Computed values

monoclinic C14H10Br2 (space group P2_1/c, no. 14) by HSE06+D3 => electron band mass 2.50 m0
α-quartz SiO2 (space group P3221) by DFT (PBEsol) => median optical transition energy 12.79 eV
triclinic Al5CoRh2W2 (space group P1, no. 1), P1 order by DFT (r2SCAN) => density 9.222 g/cm³, mean nearest-neighbour (NN) spacing 2.506 Å, a 6.736 Å, b 6.736 Å, lattice parameter c 6.854 Å
WCrIr6 (space group P4/mmm) by MS0 (remark: doubtful: it includes the strain energy of another functional's geometry) => formation energy per atom -0.3 eV per atom
rhombohedral NiO6PtSr2 (space group R-3, no. 148), -0.5% biaxial strain in the (11-20) plane by hybrid DFT (HSE06) => computed bandgap 0.6 eV
Ag3CuTl4Te8 (space group P-4) by DFT (r2SCAN) => density 6.739 g/cm³, mean nearest-neighbour (NN) spacing 2.747 Å, a 6.469 Å, lattice parameter c 13.11 Å, mean distance d_avg of the 4 nearest atoms from the Tl site 2.905 Å
rhombohedral Mn2Se3 (space group R-3c, no. 167) by PBEsol+DMFT => largest persistent d-electron local moment in the paramagnet 3.831 Bohr magnetons, maximum short-time (τ = 0) d-shell moment 3.998 Bohr magnetons
Hf3CrN4 (space group R-3m) by rMS-RPBEl => magnetic moment per atom 0.2 Bohr magnetons per atom
Mg2Hg4Se5S (space group P1) by vdW-DF => electron band mass 0.04 m0
tetragonal BaO9Sr2Ti3 (space group P4/mmm, no. 123), +3% biaxial strain in the (100) plane by DFT (PBEsol) => strain energy Es 22.38 meV/atom, average in-plane stress (tensile positive) 9.610 GPa
Ti5Ir (space group C2/m) by PET-MAD-S 1.6 (machine-learned potential) => lowest zone-centre optic mode frequency (negative when imaginary) 80.39 cm^-1
CCl3F3Si (space group C2/m), at 3 GPa by HSE06+D3 => lowest zone-centre optic mode frequency (negative when imaginary) 24.00 cm^-1
orthorhombic NiPdPtSi2 (space group Pmc2_1, no. 26), +2.4% biaxial strain in the (100) plane, other dimensions held by HSE12s+SOC => computed bandgap 0.0 eV
Ni2In-type H2Sr by hybrid DFT (HSE06) => a 4.106 Å, lattice parameter c 5.706 Å, density 3.573 g/cm³, mean nearest-neighbour (NN) spacing 2.503 Å [measured: H2Sr (orthorhombic, Pnma): density = 3.26 g/cm³]
orthorhombic C2Hf5P2Zr (space group Amm2, no. 38), +3% biaxial strain in the (100) plane by DFT (PBEsol) => DOS near EF (about ±0.2 eV) 0.389 states/eV per atom, strain energy Es 28.51 meV/atom, average in-plane stress (tensile positive) 9.209 GPa
orthorhombic B4Mn (space group Immm, no. 71), +0.5% biaxial strain in the (001) plane by DFT (PBEsol) => longest Mn bond length in the first coordination shell 2.185 Å, lattice strain Δd/d0 of the (001) planes -0.079 %